Simulation summary

r2SCAN+D3(BJ) run on trigonal SnPt2S2Se4 (P3m1), +1.5% uniaxial strain along [0001] finished: cell length a = 3.694 Å, unit-cell edge length c = 16.82 Å, ρ_calc = 7.427 g/cm³, mean distance to the closest neighbouring atom = 2.525 Å, minimum first-shell distance around S = 2.432 Å, largest S–ligand distance in the first coordination shell = 2.589 Å
r²SCAN run on B4NP2As (P3m1), at 7.5 GPa finished: cell length a = 3.071 Å, unit-cell edge length c = 10.16 Å, ρ_calc = 3.884 g/cm³, mean distance to the closest neighbouring atom = 1.815 Å, minimum first-shell distance around P = 1.893 Å, largest P–ligand distance in the first coordination shell = 1.950 Å
r²SCAN run on tetragonal VW2Pd12 (I4/m) finished: cell length a = 6.219 Å, unit-cell edge length c = 11.44 Å, ρ_calc = 12.73 g/cm³, mean distance to the closest neighbouring atom = 2.712 Å
r²SCAN run on Ba3ZnAs2O (P4/mmm), at 2 GPa finished: cell length a = 4.567 Å, unit-cell edge length c = 10.59 Å, ρ_calc = 4.835 g/cm³, mean distance to the closest neighbouring atom = 2.515 Å, minimum first-shell distance around As = 2.253 Å, largest As–ligand distance in the first coordination shell = 2.253 Å